Task: estimate the r2SCAN+rVV10//rev-vdW-DF2 result for AlH(CH₂CHCH₂)* → Al(CH₂CHCH₂)* + H* on the Al-terminated NiAl(100) surface (remark: this method puts whole depositions too far uphill).
Answer: ΔE_r (each adsorbed species calculated separately) -0.19 eV

Q: What does r2SCAN+rVV10 give for the etch step *RuF3 + *F → RuF4(g) (the Ru is an adatom, and takes F from the terrace) on Ru(101̄0) whose terrace holds 1.1 F atoms per nm² (surface unit cell of 0.92 nm²) (remark: not checked against measurements; r2SCAN+rVV10's magnetism here may be an artefact; the initial surface has a lower form)?
A: The ΔE_r for forming the adsorbed products, before they desorb is -0.21 eV and the E(adsorbed product, lowest form found) − E(reactant state) is -0.38 eV.

Q: What does r2SCAN+rVV10 give for the reaction In-O + NH3 → In-NH2 + H-O of one molecule with one In-O bond in amorphous In2O3 (at one 2.21 Å bond picked for a low transition state, with the attacked In bonded to 5 O, and the leaving O to 4 In at angles of 86°, 94° and 146° to the bond) (remark: this method missed its lab check on reaction energies; a learned potential made the glass; other bonds change too; the search is unsure in glasses with a metal; counted from a lower form of the glass)?
A: The E(product) − E(empty glass) − E(free molecule) is 0.55 eV.

Q: What does r2SCAN+rVV10//rev-vdW-DF2 give for the bond scission of adsorbed CH₃C(CH)OH that gives CH₃C(CH)O* and H* on iridium (100) (remark: not checked against measurements)?
A: The ΔE_r (each adsorbed species calculated separately) is -0.83 eV.

Q: What does RPBE//rev-vdW-DF2 give for C2* → 2 C* on the Al/Co-terminated CoAl(110) surface (remark: not checked against measurements; the program warned about an electronic state)?
A: The ΔE_r (each adsorbed species calculated separately) is -0.20 eV.

Q: What does rev-vdW-DF2//r2SCAN+rVV10 give for the reaction ZnEt2 → ZnEt* + Et* (dissociative adsorption) on clean (0001) surface of Re (surface cell area 1.05 nm²) (remark: not checked against measurements)?
A: The energy change on going from the separated reactants to the product is -2.08 eV and the ΔE_rxn from the separated reactants to the product, at the most favourable site found is -2.46 eV.

Q: What does RPBE//rev-vdW-DF2 give for the reaction CH₃N(CH₂)CH₂* → CH₂NCH₂* + CH₃* on Al/Cu-terminated η2-CuAl(001) (axes b < c < a) (remark: not checked against measurements)?
A: The ΔE_r (each adsorbed species calculated separately) is -0.43 eV.

Task: estimate the HSE06-D3(BJ)//r2SCAN+rVV10 result for the etch step (*Si)2(*SiCl)SiCl + Br(g) → Si-Br-Si, with the radical bridging the two atoms whose bond has parted (Br• breaking the Si-Si dimer bond) on Si(100)-(2×1) surface with every surface dimer terminated by one Cl per atom (surface unit cell of 1.18 nm²) (remark: not checked against measurements; its electronic state is in doubt; other bonds change too; without the halogen atom's spin-orbit coupling).
Answer: energy change from the separated reactants to the product -0.95 eV

Q: What does optB88-vdW//rev-vdW-DF2 give for the reaction Hf(cyclo[CCHCHCHCH])(Cp)* → Hf(Cp)* + cyclo[CCHCHCHCH]* on Hf/N-terminated HfN(100) (remark: this method puts whole depositions too far uphill)?
A: The ΔE_r (each adsorbed species calculated separately) is 1.14 eV.

Q: What does rev-vdW-DF2 give for the reaction Rh(CH2CHCH2)* + O* → Rh* + CH2CH(CH2)O* on Rh(100) (remark: this method puts whole depositions too far uphill)?
A: The ΔE_r (each adsorbed species calculated separately) is 0.53 eV.

Q: What does r2SCAN on r2SCAN+rVV10 geometries give for the reaction Zr-O + HBr → Zr-Br + H-O of one molecule with one Zr-O bond in glassy Zr₂Al₂O₇ (single representative site, r(Zr–O) = 2.11 Å, 7 O on the attacked Zr, 1 Al + 2 Zr on the leaving O, angles to the bond 107°/115°) (remark: the same calculation in r2SCAN+rVV10 missed its lab check on reaction energies; a learned potential made the glass; other bonds change too; the search is unsure in glasses with a metal; the molecule falls apart with no barrier; the attacked bond doesn't fully break)?
A: The E(product) − E(empty glass) − E(free molecule) is 3.33 eV.

Q: What does RPBE//rev-vdW-DF2 give for the formation of C* and O* from surface-bound CO on the (110) facet of Mo with preadsorbed Cl at an areal density of 8.9 nm⁻² (1.12 nm² surface supercell) (remark: not checked against measurements; the surface itself rearranges; the layer rearranges into a higher form than its reference, and a lower one may exist)?
A: The ΔE_r (each adsorbed species calculated separately) is -1.15 eV.